Computed values

Q: What does HISS give for copper substituting for hafnium (CuHf) in monoclinic HfO2 (spin magnetic moments of 2 and 1 μB in charge states -1 and -2, respectively, metastable in charge state -1) (remark: such values missed their lab check)?
A: The Eem for electron capture at q = -1 (vertical, if radiative) is 3.17 eV and the vertical photoionization energy for electron emission from charge state -2 is 6.14 eV.